Calculated properties

compound	symmetry	case	method	remark	result
4H-SiC	-	Pt replacing Si (Pt_Si), 4H polytype, charge -1, spin 3/2, on the hexagonal site of Si, about C3v symmetry, nucleus: Si with 4 C at 1.84 to 1.90 Å, 3.11 Å from the atom with the most spin, mean of 3 alike	hybrid DFT (HSE06)	the isotropic part lacks core polarization	weakest principal silicon-29 hyperfine coupling -2.65 MHz; ²⁹Si A-tensor principal component of second-largest magnitude -3.12 MHz; largest-magnitude principal component of A(²⁹Si) -4.22 MHz
reaction Ni(CH2CHCH2)(Cp)* → Ni(CH2CHCH2)* + (Cp)* on Si-terminated NiSi2(111) precovered with 5.2 I per nm²	-	surface cell area 1.15 nm²	optB88-vdW//rev-vdW-DF2	the same calculation in rev-vdW-DF2 missed its lab check on clean surfaces' barriers; DFT didn't follow the whole path; it binds differently on the clean surface; the clean surface's value is doubtful	ΔEa,app (covered − clean), with gas-phase reference states 1.22 eV
otherwise hydrogen-covered germanium (001)-(2×1) surface	-	reaction F* + H* → HF(g) (recombinative desorption) at neighbouring atoms of two dimers in one row (Ge-F and Sn-H), 2.56 nm² surface cell	rev-vdW-DF2//r2SCAN+rVV10	r2SCAN+rVV10 missed its lab check on barriers	Ea 1.30 eV; reverse reaction barrier relative to the adsorbed product state 0.38 eV; overall reaction barrier, maximum energy rise from any state to a subsequent state, including product desorption 1.30 eV
amorphous Ga-Zn oxide (Ga:Zn = 1:5)	-	O atom (bonded to 2 Ga and 1 Zn; 2.91 Å from the defect) at an O vacancy (charge 0; the missing O was bonded to 1 Ga and 2 Zn; nearest metals Ga at 1.5 Å, Zn at 1.5 Å, Zn at 1.8 Å, Ga at 3.1 Å and Zn at 3.2 Å)	LAK on r2SCAN geometries	such values missed their lab check; a learned potential made the glass	C_Q (e²qQ/h) of ¹⁷O 3.76 MHz
amorphous HfO2 film on a monolayer of MoS2	-	O vacancy (charge +2; 3.1 Å into the amorphous HfO2 from the interface; nearest its centre are Hf at 2.1 Å, Hf at 2.2 Å and O at 2.2 Å) in a stack	PBEsol on HSE06+D3(BJ) geometries	atoms' shifts narrowly missed their lab check; one small model of the interface	initial-state Hf 4f binding energy shift due to the defect, for a single atom 2.1 Å from the defect centre 0.70 eV; initial-state Hf 4f binding energy shift due to the defect, for a single atom 2.2 Å from the defect centre 0.75 eV; initial-state O 1s binding energy shift due to the defect, for a single atom 2.2 Å from the defect centre 0.87 eV; initial-state O 1s binding energy shift due to the defect, for a single atom 2.3 Å from the defect centre 0.81 eV; initial-state O 1s binding energy shift due to the defect, for a single atom 2.5 Å from the defect centre 0.66 eV; initial-state Hf 4f binding energy shift due to the defect, for a single atom 2.6 Å from the defect centre 0.30 eV
wurtzite GaN	P63mc	Cd on Ga's site next to F on N's site, charge 0, spin 1/2, about C1 symmetry, nucleus: N with 4 Ga at 1.93 to 1.95 Å, 1.94 Å from the atom with the most spin, the higher in isotropic coupling's size of 2 such	r2SCAN on HSE06 geometries	this charge is never the stable one; in a test radical the isotropic part was over 25% off the all-electron value	isotropic ¹⁴N hfcc 37.2 MHz; ¹⁴N anisotropic hyperfine constant b (A∥ = a + 2b) 3.49 MHz
amorphous Si2N2O with 1.7 NH2, 3.4 OH and 3.4 NH per nm², after adsorbing 6.8 HCl per nm²	-	1.18 nm² surface cell	RPBE//r2SCAN+rVV10	a rebuilt layer, which a real surface needn't reach; one patch of a glass that a learned potential made; the starting surface has a lower form	modification-induced vacuum level shift, measured against the potential deep inside the slab 1.28 eV
alpha-Al2O3	R-3c	Ca replacing Al adjacent to Ge replacing Al (Ca_Al–Ge_Al), charge -1, spin 1/2, about C3 symmetry, nucleus: O with 2 Al at 1.82 to 1.84 Å, 1 Ge at 2.02 Å and 1 Ca at 2.29 Å, 2.02 Å from the atom with the most spin, mean of 3 alike	hybrid DFT (HSE06)	this charge is never the stable one	p-projected spin magnetization within the atom's PAW sphere 0.048 electrons
thermal ALD of Cu on Cu(111) from Cu(hfac)(cod), then HI, then H2	-	doses: 10 Pa for 2 s then 100 Pa for 10 s then 100 Pa for 10 s, with 5 s purges, cod: 1,5-cyclooctadiene, hfac: hexafluoroacetylacetonate	a mean-field microkinetic model on optB88-vdW//rev-vdW-DF2 (worse than guessing on published processes)	this model missed its lab check; the precursor already loosens a ligand as it lands; the model has no sink for the precursor's carbon, so any that stays limits growth; self-limited growth	net Cu gain per ALD cycle at a substrate temperature of 100 °C 1.3 atoms/nm²; net Cu gain per ALD cycle at a substrate temperature of 400 °C 3.2 atoms/nm²
Si-I	-	substitutional In dopant adjacent to interstitial Ni (In_Si–Ni_i), lowest-energy configuration for each charge state	DFT (r2SCAN)	-	E(+/0) - E_VBM 0.04 eV; pressure dependence of the (+1/0) level above EV, d(ET − EV)/dP -2 meV/GPa; pressure coefficient of EC − ε(+1/0) -15 meV/GPa
clean (010) surface of β-Ga2O3	-	Ti atom (in Cl3Ti; bonded to 3 Cl, and to 2 O of the surface) of the adsorbed product of the step TiCl4 → TiCl3* + Cl*, adsorption density 0.73 nm⁻²	r2SCAN on r2SCAN+rVV10 geometries	the surface is metastable, as it has a lower form; the product may have lower forms; less sure, as electrons probably drifted into a level that the hole pulls down	QTAIM charge of Ti in the presence of the core hole, including the hole's charge 1.86 e; Bader electron gain ΔN of the adsorbate in response to core ionization (overestimates the transferred charge) 0.76
dissociation of Mo(NH3)(PF3)4* into Mo(PF3)4* and NH3* on Mo/N-terminated β-Mo2N(001)	-	-	harmonic transition-state theory on optB88-vdW//rev-vdW-DF2	the same calculation in rev-vdW-DF2 missed its lab check on barriers; the program warned about an electronic state; further bonds break past the saddle	base-10 logarithm of the per-site reverse rate constant in s⁻¹ at 300 °C and unit coverages -4.7
GaAlSb2	P-4m2	Sr on Ga's site, an ordered alloy, in the growth that favours it most, with chemical potentials relative to the elements of -2.3 eV for Sr and -0.35 eV for Ga	r2SCAN+rVV10 with HSE06 band edges	not converged with the cell's size; not checked against measurements	defect formation energy ΔHD,q (q = 0, EF = EV) 2.86 eV; defect formation energy ΔHD,q (q = -1, EF = EV) 2.96 eV; ΔHf (EF = E_VBM + Eg/2) 2.41 eV
aqueous cleavage of the Si-O bond of SiF3-OAl(OH)3⁻ (a cluster model of a silicate of Al) by F⁻	-	3 additional explicit water molecules, 1 M etchant, associative mechanism	LC-ωPBE-D3(BJ)/SMD//B3LYP-D4	this method missed its lab check; continuum solvation is poor at so high a charge; the metal has fewer neighbors than in many solids, so may react far more easily than its film; the metal may hold too few waters; forms with a further bridge, which can be much lower, were left out	Gibbs free energy barrier at 25 °C (largest rise from the reactants or any preceding minimum) 49.7 kJ/mol; common logarithm of the transition-state theory (TST) rate per bond per second in 1 molar etchant at 25 °C 4.1
low-cristobalite SiO2(101) (single-silanol coverage: 4.9 nm⁻²)	-	band of the Zr-N stretch of N bonded to two C and Zr (mixed with the rock of CH3 bonded to N; the higher in wavenumber of 2 such; one mode per cell) at the reacting site after the step O-SiMe3* + ZrCp(NMe2)3 → O-Zr(C5H5)(NMe2)2* + SiMe3(NMe2) (earlier: SiMe3(NMe2) binds at O-H and loses NMe2 as HNMe2), cell area 1.6 nm²	rev-vdW-DF2	the product may have lower forms	average length of the stretching bonds 2.034 Å
In-Ga-Zn oxide (amorphous, 1:3:2 metal atomic ratio)	-	O atom (neighbours Ga at 2.01 Å (which has 5 O), Zn at 2.04 Å (4 O), In at 2.20 Å (4 O), In at 2.20 Å (5 O); 3.93 Å from the defect) at an O vacancy holding one H (charge 0; as H on metal; the missing O was bonded to 1 In and 2 Ga; nearest metals Ga at 1.8 Å, Ga at 2.0 Å, In at 2.4 Å, Zn at 3.3 Å and In at 3.6 Å)	HSE06 on r2SCAN geometries	not checked against measurements; a learned potential made the glass; this form is never the stable one in HSE06	isotropic ¹⁷O hyperfine constant a_iso -127 MHz; principal ¹⁷O hyperfine coupling constant of smallest magnitude -107 MHz; principal ¹⁷O HFCC (middle in magnitude) -107 MHz; principal ¹⁷O HFCC (largest in magnitude) -168 MHz
reaction NiCp2* → Ni(cyclo[CCHCHCHCH])(Cp)* + H* on Ni/Si-terminated NiSi(111) precovered with 5.2 CH3 per nm²	-	surface cell area 1.54 nm²	RPBE//rev-vdW-DF2	the barrier may be too high, as the path starts above the reactants' lowest state; the layer rearranges into a higher form than its reference, and a lower one may exist; the reactant is unbound in this method, so this means little	ETS − EIS, with the adsorbed reactant as initial state 1.47 eV
gaseous WCp	-	name: (cyclopentadienyl)tungsten	ωB97M-V//ωB97X-D3(BJ)	a ground state's spin is unsure; a structure keeps a stray imaginary mode	adiabatic electron affinity (AEA) 0.80 eV
rhombohedral TiBaO3	R3m	Nb replacing Ba (Nb_Ba)	hybrid DFT (HSE06)	-	E_ZPL (hole capture, initial charge +2) 2.55 eV; lattice relaxation energy for hole capture by the +2 charge state 1.10 eV; avg. phonon energy (h⁺ capture at q = +2) 64 meV; Huang–Rhys factor S (lower bound, hole capture, q = +2) 17.1; ΔEb (classical, nonradiative hole capture, q = +2) 0.48 eV; Eem (radiative h⁺ capture, initial charge +2) 1.45 eV
diffusion of Mo along the Σ11 (113)[1-10] symmetric tilt GB in fcc Rh	-	-	RPBE	the same calculation in r2SCAN missed its lab check	activation energy for diffusion along [1-10] (including any defect formation energy) 2.34 eV; activation energy for diffusion along [33-2] (including any defect formation energy) 3.22 eV; activation energy in the easiest direction minus the bulk value -1.34 eV; Qgb,min − Q_bulk + E_seg -1.35 eV
monoclinic HfO2(-111), starting from the bare surface, with 2 F put in place of O at 3.1 per nm²	-	recoil ejection of HfF from the surface, outward-normal kick to the whole HfF group incl. shared ligands, 4 Hf-O, 2 Hf-F and 1 F-Hf bonds to the surface, Hf 1.78 Å below the highest atom, 1.31 nm² cell, 0 K	PBEsol on r2SCAN geometries	not checked against measurements	single-point removal energy of neutral HfF with no geometry optimization 21.47 eV
amorphous indium-zinc oxide (2:1 In:Zn)	-	In atom (bonded to 6 O; to 5 O without the defect; 3.36 Å from the defect) at an O vacancy with one H 3.7 Å away (charge -1; as H on metal; the missing O was bonded to 1 In and 2 Zn; the metals nearest to the vacant site are Zn at 1.7 Å, In at 1.8 Å, Zn at 1.8 Å, Zn at 3.0 Å and In at 3.4 Å)	DFT (r2SCAN)	not checked against measurements; a learned potential made the glass; it may ionize in a larger cell; metals trap two of the electrons, and in HSE06 such forms are almost never as stable as charge +1; without the cell's charged background, about 0.2 eV higher per unit of positive charge; with the core hole its sign may differ	In 1s binding energy shift without final-state effects, relative to the In average in the defect-free film 0.10 eV; defect-induced initial-state shift in the In 1s binding energy of the same atom -0.32 eV
Pd	Fm-3m	Ar trapped at a vacancy, Ar coordinated by 12 Pd	DFT (r2SCAN)	run without spin, though r2SCAN would give the crystal moments	shortest Ar-Pd interatomic distance 2.84 Å; distance from Ar to the nearest ideal Pd lattice site (vacant) 0.00 Å
aniline adsorbed on amorphous Si3N4 with 4.3 F and 4.3 NH per nm²	-	adsorbed as the whole molecule, 0.86 per square nanometre	ωB97M-V//r2SCAN+rVV10	not checked against measurements; one small patch, and a learned potential made the glass; the surface is metastable, as it has a lower form	adsorption energy (negative if bound) -0.98 eV
In-Ga-Zn oxide (amorphous, 3:2:1 metal atomic ratio)	-	Zn atom (bonded to 5 O and 1 H; to 5 O without the defect; 1.82 Å from the defect) at interstitial H (charge -1; as H on metal; nearest metals Zn at 1.7 Å, Zn at 1.8 Å, Ga at 3.1 Å, Zn at 3.1 Å and Ga at 3.2 Å)	HSE06 on r2SCAN geometries	such values missed their lab check; a learned potential made the glass; usually not the lowest form at this charge	zinc-67 quadrupolar coupling C_Q 5.2 MHz
initially bare α-MoO3(010) slab carrying 5.4 adsorbed HF per nm²	-	1.29 nm² surface cell	HSE06//r2SCAN+rVV10	a rebuilt layer, which a real surface needn't reach; the slab may be too thin	valence band edge of the top half of the slab, referenced to the vacuum level -9.12 eV; vacuum-referenced CBM projected on the upper half of the slab -5.46 eV
amorphous In-Zn oxide (In:Zn = 5:1)	-	O atom (of a hydroxyl; neighbours In at 2.27 Å (which has 5 O), In at 2.39 Å (6 O), In at 2.43 Å (6 O); H at 0.976 Å; 0.98 Å from the defect) at interstitial H (charge +1; as a hydroxyl; nearest metals In at 2.4 Å, In at 2.5 Å, In at 2.6 Å, In at 2.8 Å and In at 3.3 Å)	r2SCAN with a full core hole	such values missed their lab check; a learned potential made the glass	oxygen K-edge absorption threshold shift ΔE relative to the same atom in the absence of the defect 1.85 eV; O K-edge XANES centroid shift (same atom, with defect minus without) 0.57 eV
Ni2Si	Pnma	B trapped at a vacancy of Si, B coordinated by 9 Ni, vacancy formation energy included, referenced to α-rhombohedral B and elemental Si	DFT (r2SCAN)	not checked against measurements	energy of solution ΔE_sol (ZPE not included) 1.27 eV
a single Fe adatom at a close-packed step of Ir(100)	-	-	transition-state theory on PBEsol with r2SCAN+rVV10's prefactor	the same calculation in r2SCAN+rVV10 missed its lab check on barriers; the prefactor is assumed, and may be tenfold off	exchange rate per path for step descent at 25 °C 2.7e-16 s⁻¹; exchange rate per path for step descent at 100 °C 1.3e-10 s⁻¹; exchange rate per path for step descent at 250 °C 0.00036 s⁻¹; exchange rate per path for step descent at 400 °C 1.4 s⁻¹
amorphous Ga-Zn oxide (Ga:Zn = 1:1)	-	O atom (bonded to 3 Ga at 1.85 to 2.04 Å), defect-free, quenched sample 7	r2SCAN with semicore states	such values missed their lab check; a learned potential made the glass	C_Q (e²qQ/h) of ¹⁷O 3.37 MHz
ZnF2(110)	-	reaction Zn(acnac)2* → Zn vacancy + Zn(acnac)2(g) (acnac = 4-iminopent-2-en-2-olate) at a top Zn atom (originally bonded to 5 F), 1.65 nm² cell	r2SCAN+rVV10	not checked against measurements; a state may be metastable	desorption energy (E_des) of the etch product 3.15 eV
amorphous phase of Hf2Si2O5N2	-	reaction Hf-O + NH3 → Hf-NH2 + H-O of one molecule with one Hf-O bond, one bond chosen for product stability, 1.96 Å long, coordination 6 O at the attacked Hf and 2 Hf at the leaving O, angle at that O 147°	PBE0-D3(BJ) on r2SCAN+rVV10 geometries	barely checked against measurements; a learned potential made the glass; other bonds change too; probably about 0.2 eV too low, to judge by coupled cluster on molecules; the search is unsure in glasses with a metal; the attacked bond doesn't fully break	energy of the transition state with respect to the separated reactants (free molecule and glass) -0.18 eV